Computed values

Within r²SCAN, rhombohedral Sc3Ni8Pt [R3m] is found to have a bulk modulus K of 169 GPa.
tetragonal Zr2Cu3 [I4/mmm] was studied in r²SCAN, where its bulk modulus K equals 132 GPa.
Within r²SCAN, orthorhombic Zn2TaN3 [Cmc21] is found to have a bulk modulus K of 157 GPa.
Within r²SCAN, monoclinic CsGa4O(OH)3F8 [Pm] is found to have a bulk modulus K of 91 GPa.
orthorhombic Be13C5N2 [Pnnm] was studied in r²SCAN, where its bulk modulus K equals 205 GPa.
Within r²SCAN+rVV10, trigonal OsIr2 [P-3m1] is found to have a bulk modulus K of 404 GPa.
rhombohedral KThAsSe [R3m] was studied in r²SCAN, where its bulk modulus K equals 39 GPa.
orthorhombic Y7Rh2Te2 [Imm2] was studied in r²SCAN, where its bulk modulus K equals 65 GPa.
Within r²SCAN, rhombohedral La12GaSn2VO24 [R-3] is found to have a bulk modulus K of 97 GPa.
Within r²SCAN, triclinic Ba7Ir2O13 [P-1] is found to have a bulk modulus K of 78 GPa.
Within r²SCAN, Ti3TaC4 [R-3m] is found to have a bulk modulus K of 279 GPa.
Within r²SCAN+rVV10, triclinic TlBi4V5W4O32 [P1] is found to have a bulk modulus K of 78 GPa.
rhombohedral BiGa2AsO6 [R3] was studied in r²SCAN, where its bulk modulus K equals 43 GPa.
Within r²SCAN, cubic ScZrAgGa [F-43m] is found to have a bulk modulus K of 102 GPa.
rutile GeO2 [P42/mnm] was studied in r²SCAN+rVV10, where its bulk modulus K equals 259 GPa. As measured, it has a bulk modulus of 258 GPa (argutite, isothermal).
Within r²SCAN, cubic MgPd6O8 [Fm-3m] is found to have a bulk modulus K of 150 GPa.
monoclinic GdCu2O4 [C2/c] was studied in r²SCAN, where its bulk modulus K equals 172 GPa.
Within r²SCAN, hexagonal TaNb2N3 [P-62m] is found to have a bulk modulus K of 341 GPa.
MnNiAl2 [P-3m1] was studied in r²SCAN, where its bulk modulus K equals 117 GPa.
monoclinic In3AsSe3 [Pm] was studied in r²SCAN+rVV10, where its bulk modulus K equals 34 GPa.
Within r²SCAN+U, triclinic La10Mg5Ga2Ge3O29 [P1] is found to have a bulk modulus K of 154 GPa.
Within r²SCAN+rVV10, LaBi22MoAs8Se24 [P1] is found to have a bulk modulus K of 33 GPa.
MnFe3GeAs3 [Pm] was studied in r²SCAN, where its bulk modulus K equals 84 GPa.
Within GGA-PBEsol, orthorhombic La3AuN [Cmcm] is found to have a bulk modulus K of 66 GPa.
orthorhombic Ca5Pd24Ag3 [Cmm2] was studied in r²SCAN, where its bulk modulus K equals 126 GPa.
Within r²SCAN, orthorhombic Sc7Pd39BeSn8Si [Imm2] is found to have a bulk modulus K of 144 GPa.
Within r²SCAN, orthorhombic barium thorate (BaThO3) [Pnma] is found to have a bulk modulus K of 117 GPa.
tetragonal Li4Fe3CrO8 [P-4m2] was studied in r²SCAN+U, where its bulk modulus K equals 144 GPa.
Within r²SCAN, cubic ThPtGe [F-43m] is found to have a bulk modulus K of 123 GPa.
Within r²SCAN, GaZr4P2Te4 [P2/m] is found to have a bulk modulus K of 42 GPa.
Within r²SCAN, monoclinic Ag5Fe4Ga3Se12 [C2] is found to have a bulk modulus K of 58 GPa.
Within r²SCAN, orthorhombic LiGe2N3 [Cmc21] is found to have a bulk modulus K of 136 GPa.